transition-state theory on ωB97M-V//r2SCAN+rVV10 gives the reaction O-H* + Hf(NMe2)4 → O-Hf(NMe2)3* + HNMe2 (Hf(NMe2)4 = tetrakis(dimethylamido)hafnium) at a full inhibitor layer of (dimethylamino)trimethylsilane (bound by SiMe3(NMe2) + H* → SiC3H9* + C2H7N; 3.1 per nm²) on hydroxylated monoclinic HfO2(-111), with 2.3 terminal OH and 2.3 bridging OH per nm² (1.31 nm² cell, gas at 10 Pa) (remark: not checked against measurements; from a constrained structure, not a true saddle; with estimated vibrations) a log10 of the surface reaction rate constant relative to the adsorbed state, k in s⁻¹, T = 250 °C of -35.8.